Computed values

rhombohedral bismuth(III) selenide [R-3m, #166], chlorine incorporated on the selenium sublattice (ClSe) (6-fold site), 1/21 substitution | PET-OMat-S+D3(BJ) (machine-learned potential) | substitution energy -0.83 eV
TiPt (100) surface [Pnma, #62], 10.1 Å slab | PBEsol | work function 3.97 eV
IrCu (100) surface [C2/m, #12], 10.7 Å slab | PBEsol | work function 5.33 eV
Co2Ni2GeSi3 [Pm, #6], neutral silicon vacancy (VSi) (next to 4 Co, 2 Ge and 2 Ni), calculated in a cell of 32 atoms | HSE06 | density of states within about 0.4 eV of the Fermi level 0.224 states/eV per atom
ScNiGe (010) surface [Pnma, #62], 6.1 Å slab | r2SCAN | surface energy 1.87 J/m²
Ga2NP (010) surface [Cm, #8], 3.5 Å slab | r2SCAN | ionization energy 5.89 eV
Sr2Bi2O7 [Imma], Sb substituting for Bi (site 1 of 2), 1 in 8 | r2SCAN | calculated widest gap near the Fermi level 0.766 eV | calculated gap between filled and empty levels 0.766 eV
Nb6Mo5Rh [Immm], (001) surface, 13.5 Å film | HSE06 | calculated band gap 0.00 eV